Simulation summary

| Formula | Space group | System | Theory | Remark | Result |
|---|---|---|---|---|---|
| Rb2Cd2F4BrCl | I4mm, No. 107 | - | DFT-HSE06 | - | computed band gap E_g 4.63 eV |
| YLu5WO12 | P1, No. 1 | - | DFT-r2SCAN | - | average distance from Lu to its 7 nearest neighbors 2.307 Å |
| Al4PN3 | Pm-3m | - | TM | - | volume 10.3 A^3/atom |
| ordered Mo0.25W0.75O3 | Pm, No. 6 | -0.8% biaxial strain in the (001) plane | PET-MAD-S 1.6 (machine-learned potential) | without LO-TO splitting | highest Γ-point phonon frequency 1037 cm^-1 |